Calculated properties

With PET-OMat-S (machine-learned potential), we obtain for PtCo4Al5 (P4/m) a lowest optical phonon at the zone centre (negative if imaginary) of 116.1 cm⁻¹.
With r2SCAN meta-GGA, we obtain for ScPt2Cd (P4/mmm) a bulk modulus of 156 GPa.
With r2SCAN meta-GGA, we obtain for LaYSbBi (R3m) a lattice constant a of 4.556 Å, a lattice constant c of 22.27 Å, a density of 6.949 g/cm³, a mean distance to the nearest neighbour of 3.183 Å, a shortest distance from Bi to its first shell of neighbours of 3.184 Å and a longest distance from Bi to its first shell of neighbours of 3.297 Å.
Calculations on GaVO4 (Cmcm) (+1.5% uniaxial strain along [100]) with HSE06 hybrid DFT yield a computed smallest direct gap of 4.915 eV, an energy relative to the unstrained cell of 1.702 meV/atom and a uniaxial stress, positive in tension of 3.217 GPa.
Calculations on ZrNi3Ge4 (Pm) with RPA@r2SCAN yield an energy of formation of -0.2 eV/atom.
Calculations on RuPdSb (F-43m) with GGA-PBEsol yield an energy of formation of 0.0 eV/atom.
With HSE06 hybrid DFT, we obtain for CsHI2 (I4/mcm) (-0.5% uniaxial strain along [100]) a mean electron mass of 0.66 m_e.
Calculations on Cd2HgSnTe4 (P1) with DFT-LDA yield a mean electron mass of 0.15 m_e.